Simulation summary

Formula, System, Method, Remark, Result
RuAl(110) with 6.0 Cl per nm² on the terrace, "etch step *RuCl + *Cl → RuCl2(g) (the Ru is an adatom, and takes Cl from the terrace), 1.00 nm² slab cell", r2SCAN+rVV10, not checked against measurements; r2SCAN+rVV10's magnetism here may be an artefact, ΔE‡ 0.69 eV; reverse barrier from the adsorbed products 0.49 eV
a-SiO2 with 4.1 F atoms/nm², "etch step (*O)SiF3 + HF(g) + H2O(g) → *OH + H2O(g) + SiF4(g) (HF breaking the last Si-O back bond, with H2O as the proton's relay; once the site has reacted with 1 HF), scission of the 1.61 Å bond at the Si with starting bonds Si-F 1.56, 1.57, 1.57 Å and Si-O 1.61 Å, in-plane cell area 1.45 nm²", r2SCAN+rVV10, "this method missed its lab check on barriers; one patch of a glass that a learned potential made; one site of one small amorphous model; the saddle may be that of another motion; the surface is metastable, as it has a lower form", "reaction barrier measured from the adsorbed initial state 0.55 eV; TS energy relative to isolated reactants -0.58 eV; reverse barrier from the adsorbed products 0.66 eV; max(E_later − E_earlier) over all pairs of states on the reaction pathway, desorption included 1.05 eV"
otherwise H-passivated Si(001)-2×1 surface with rebonded SB steps, "reaction Br* + H* → HBr(g) (recombinative desorption) at two neighbouring rebonded atoms at a step's foot (Ge-Br and Ge-H), in-plane supercell area 4.73 nm²", r2SCAN+rVV10, "this method missed its lab check on barriers; a state with two lone dangling bonds may have a lower, spin-polarized form; no saddle was found", "forward reaction barrier, Ea,fwd 2.56 eV"
bare GaP(110), "etch step *PH + HCl(g) → Cl (on 1 Ga) + *PH-H (HCl splitting its H-Cl bond; once the site has reacted with 1 HCl), 1.25 nm² cell", RPBE//r2SCAN+rVV10, not checked against measurements, "reaction barrier with respect to the adsorbed reactant 0.87 eV; transition state energy with respect to the separated reactants 0.62 eV; Ea,rev 0.63 eV"
"hydroxylated TiO2 (anatase) (001), 4.7 terminal OH/nm^2", "reaction O-H* + O-TiF3* → (O)2TiF2* + HF (later ligand exchange; following O-H* + TiF4 → O-TiF3* + HF; the grafted Ti is bonded to one O and one OH of the surface), in-plane supercell area 1.28 nm²", r2SCAN+rVV10, this method missed its lab check on barriers, "forward reaction barrier, Ea,fwd 0.69 eV; reverse barrier from the adsorbed products 0.18 eV; max(Ej − Ei) over all states i and later states j of the reaction path, including the desorbed state 0.93 eV"
(100) facet of LiF, "ligand transfer F* + Zn(C2H5)2 → C2H5* + ZnF(C2H5), which hands C2H5 to a top Li atom (originally bonded to 5 F), 1.18 nm² slab cell", rev-vdW-DF2//r2SCAN+rVV10, r2SCAN+rVV10 missed its lab check on barriers; no saddle was found, reaction barrier with respect to the adsorbed reactant 2.85 eV
Si(100)-2×1 fully terminated by H–Si–Si–H dimers, "reaction Si-H* + SiH3(NMe2) → Si-SiH3* + HNMe2 (ligand exchange on a hydrogen-ended surface), A_cell = 1.18 nm²", RPBE//r2SCAN+rVV10, not checked against measurements, "ΔE‡ relative to the adsorbed reactants 0.89 eV; TS energy relative to isolated reactants 1.15 eV; reverse barrier from the adsorbed products 0.86 eV; overall barrier Eb (biggest climb from any state to a downstream state, up to and including desorption) 1.15 eV"
"hydrogen-terminated diamond(100) (2×1), a single H on every dimer atom", "etch step (*C)2(*CH)CH + Br(g) → (*C)2(*CH)C• + HBr(g) (Br• taking H), 1.01 nm² slab cell", RPBE//r2SCAN+rVV10, "r2SCAN+rVV10 missed its lab check on barriers; no saddle was found; semilocal DFT tends to lower or remove radicals' barriers; the gas has taken charge in one state, which semilocal DFT tends to put too low", reaction barrier with respect to the adsorbed reactant 1.08 eV